Computed values

## wurtzite GaN (P63mc), Li-Li pair (Li_i–Li_Ga), charge -1, Cs symmetry, local vibrational mode: the 7th highest of 9 found about its light atoms, mostly of atoms other than the defect's Li and Li, in a phonon gap
r2SCAN meta-GGA results
remark: its lab check passed, but had no case like this; further local modes may be missing
isotope shift of the harmonic wavenumber (⁶Li in place of ⁷Li at both of the defect's Li): 2.1 cm-1
Δω_harm (¹⁴N → ¹⁵N at an N site 1.90 Å from the defect Li): -7.8 cm^-1

## ZB AsGa, B-on-As substitution (B_As), charge 0, C3v symmetry, local vibrational mode: the highest of 2, 2-fold degenerate
r2SCAN meta-GGA results
harmonic vibrational frequency shift on substituting ¹⁰B for the defect's ¹¹B: 27.4 cm^-1

## diamond cubic Si, H-Sn pair (H_i–Sn_Si), charge -1, C3v symmetry, local vibrational mode: the 2nd highest of 2, a bend or wag of H across its bond to Si, 2-fold degenerate
r2SCAN meta-GGA results
Δω_harm (H→D at the defect): -215.7 cm^-1
harmonic H/D frequency ratio with the defect's H replaced by D: 1.386

## monoclinic HfO2 (P21/c), Sn on Hf's site next to interstitial N, charge -1, at a 3-fold site of O, C1 symmetry, local vibrational mode: the only one, mainly a stretch of O-N
r2SCAN meta-GGA results
remark: its lab check passed, but had no case like this
ν_harm(¹⁵N) − ν_harm(¹⁴N) for isotopic substitution of the defect N: -17.4 cm^-1
Δω_harm (¹⁶O → ¹⁸O at an O site 1.45 Å from the defect N): -22.2 cm^-1